{"compound": "LaF", "space_group": "P6_3/mmc", "method": "r2SCAN meta-GGA", "total magnetic moment per atom [μ_B/atom]": 0.00}
{"compound": "Y6CrGe", "space_group": "P-4", "method": "r2SCAN meta-GGA", "formation energy per atom [eV/atom]": -0.21}
{"compound": "Th3Ga2S2", "space_group": "R-3m", "method": "r²SCAN, Reuss's bound at 300 K", "r2SCAN-calculated K_Reuss at 300 K [GPa]": 105.0}
{"compound": "BiCuTiO4", "space_group": "Pca2_1", "method": "r²SCAN+rVV10", "formation energy per atom [eV/atom]": -1.98}
{"compound": "Y2ZnGeO6", "space_group": "C2", "method": "r2SCAN meta-GGA", "cell volume per atom [Å3/atom]": 12.3}
{"compound": "(110) Na4PbO4 surface", "space_group": "Cmcm", "method": "r2SCAN meta-GGA", "ionization potential (IP) [eV]": 4.18}
{"compound": "Ag3AlGe2", "space_group": "Pmma", "method": "r2SCAN meta-GGA", "D_calc [g/cc]": 7.30, "E_compound − E_competing phases [meV atom⁻¹]": 47, "E_coh per atom [eV/atom]": 3.32, "electronic density of states at the Fermi level N(EF) [per eV per atom]": 0.21}
{"compound": "Ta3Fe6GaSn2", "space_group": "Immm", "method": "r2SCAN meta-GGA", "incompressibility [GPa]": 161}
{"compound": "Be4In3AlB4S16", "space_group": "P-4", "method": "r2SCAN meta-GGA", "cell volume per atom [Å3/atom]": 17.5}
{"compound": "YZr2Te3", "space_group": "Imm2", "method": "r²SCAN+rVV10", "remark": "the magnetic order is undecided", "largest atomic magnetic moment [μB]": 0.17, "spontaneous magnetization [T]": 0.04, "absolute DOS spin polarization at EF [%]": 21, "energy of the lowest non-ferromagnetic order relative to the ferromagnetic state [meV per magnetic atom]": 1}
{"compound": "Ni3SnTe4", "space_group": "P-3m1", "method": "r²SCAN+rVV10", "formation energy per atom [eV/atom]": -0.14}
{"compound": "Bi2WO5(O2)", "space_group": "Pca2_1", "method": "r²SCAN+rVV10", "cell volume per atom [Å3/atom]": 12.8}
{"compound": "Cu2SiO4", "space_group": "P4/nmm", "method": "r²SCAN+U", "largest atomic magnetic moment [μB]": 0.68, "spontaneous magnetization [T]": 0.00, "energy of the lowest non-ferromagnetic order relative to the ferromagnetic state [meV per magnetic atom]": -32.4}
{"compound": "Y2CoSe2F4", "space_group": "R3m", "method": "r²SCAN+rVV10", "D_calc [g/cc]": 5.45, "E_compound − E_competing phases [meV atom⁻¹]": 94, "E_coh per atom [eV/atom]": 5.59}
{"compound": "WNi3Cu2", "space_group": "C2/m", "method": "r2SCAN meta-GGA", "cell volume per atom [Å3/atom]": 11.6}
{"compound": "(331) B1 BeO surface", "method": "r2SCAN meta-GGA", "surface formation energy [J/m2]": 0.26}
{"compound": "Bi2CdO2F4", "space_group": "I4mm", "method": "HSE06 hybrid DFT", "calculated Eg^dir [eV]": 3.80}
{"compound": "Nd2PdPb", "space_group": "Pnma", "method": "r2SCAN meta-GGA", "formation energy per atom [eV/atom]": -0.78}
{"compound": "Al2SnO5", "space_group": "P-1", "method": "r²SCAN+rVV10", "cell volume per atom [Å3/atom]": 10.7}
{"compound": "BeMn2F6", "space_group": "C2/c", "method": "r²SCAN+DMFT at 600 K, paramagnetic", "largest equal-time local moment along one axis in DMFT [μB]": 4.94, "largest screened local moment along one axis from paramagnetic DMFT [μB]": 4.94, "paramagnetic DFT+DMFT gap [eV]": 6.8}
{"compound": "Fe2PdSb6", "space_group": "Pnnm", "method": "r²SCAN+rVV10", "shear modulus [GPa]": 59, "Young's modulus [GPa]": 144}
{"compound": "Ca3MoO5", "space_group": "Cc", "method": "HSE06 hybrid DFT", "calculated energy gap [eV]": 1.83}
{"compound": "Li7Ni2N3", "space_group": "P-3m1", "method": "r2SCAN meta-GGA", "incompressibility [GPa]": 64}
{"compound": "Fe2AlVO6", "space_group": "R3", "method": "r²SCAN+U", "incompressibility [GPa]": 224}
{"compound": "NbPtGe", "space_group": "Pnma", "method": "the RPA on formation and cohesion (on r²SCAN's orbitals)", "compound formation energy from RPA total energies [eV/atom]": -0.60, "cohesive energy in the random-phase approximation [eV/atom]": 6.07}
{"compound": "W3SiN6", "space_group": "P-62m", "method": "r2SCAN meta-GGA", "cell volume per atom [Å3/atom]": 11.0}
{"compound": "Ta2ON2", "space_group": "Pca2_1", "method": "r2SCAN meta-GGA", "cell volume per atom [Å3/atom]": 11.3}
{"compound": "Sc4Si3", "space_group": "P1", "method": "r2SCAN meta-GGA", "remark": "the magnetic order is undecided", "largest atomic magnetic moment [μB]": 0.15, "spontaneous magnetization [T]": 0.00, "absolute DOS spin polarization at EF [%]": 0.00, "energy of the lowest non-ferromagnetic order relative to the ferromagnetic state [meV per magnetic atom]": 0.0}
{"compound": "A-site-ordered perovskite BiCu3Fe4O12", "method": "r²SCAN+U", "D_calc [g/cc]": 6.66, "E_compound − E_competing phases [meV atom⁻¹]": 18}
{"compound": "SiBAsO6", "space_group": "P1", "method": "r²SCAN+rVV10", "formation energy per atom [eV/atom]": -2.22}
{"compound": "(11-28) Nb3VN4 surface", "space_group": "P6_3/mmc", "method": "r2SCAN meta-GGA", "E_vac − EF [eV]": 3.28}
{"compound": "K6Ag6BrF23", "space_group": "Cm", "method": "an optimally tuned hybrid (PBE-based, with a spin-orbit correction)", "calculated band gap indirectness (E_dir − Eg) from the optimally tuned hybrid [eV]": 0.07}